Simulation summary

Calculations on monoclinic AlCrTe4 (P2/m, no. 10) with r2SCAN+rVV10 yield a density of 6.02 g cm⁻³. Calculations on tetragonal Rb2SiBrCl5 (I4mm, no. 107) with r2SCAN+rVV10 yield an average volume per atom of 26.5 Å³ per atom. Calculations on TmZn3 (Pnma) with DFT (r2SCAN) yield an average volume per atom of 17.4 Å³ per atom. With DFT (r2SCAN), we obtain for hexagonal KAgSO4 (P63, no. 173) a band gap E_g neglecting spin-orbit coupling (r2SCAN) of 3.11 eV. With DFT (r2SCAN), we obtain for orthorhombic La3Mg2Au3Sn (Amm2, no. 38) a rigidity modulus of 27.0 GPa, a modulus of elasticity of 71.5 GPa, a Poisson's ratio (μ) of 0.32, a density of 8.56 g cm⁻³, a modulus of hydrostatic compression of 67.0 GPa and a universal elastic anisotropy (A_U) of 0.19. With r2SCAN+rVV10, we obtain for ZnSiSb2 (I-42d) an electron DOS effective mass of 0.85 m_0, a CB effective density of states at room temperature of 2e+19 cm^-3, an energy offset of the second conduction band from the first of 0.00 eV, a hole effective mass m_h* of 0.27 m_0, a hole DOS mass m_dh of 0.37 m_0 and an effective density of states at the valence band edge at room temperature of 5.6e+18 cm^-3. Calculations on orthorhombic Ba2FeInO5 (Cmc21, no. 36) with r2SCAN+U yield a calculated E_gap of 2.93 eV. With DFT (r2SCAN), we obtain for rhombohedral PtRhO2 (R-3m, no. 166) a rigidity modulus of 71.0 GPa, a modulus of elasticity of 193 GPa, a Poisson's ratio (μ) of 0.36, a density of 11.5 g cm⁻³, a modulus of hydrostatic compression of 211 GPa and a universal elastic anisotropy (A_U) of 0.98.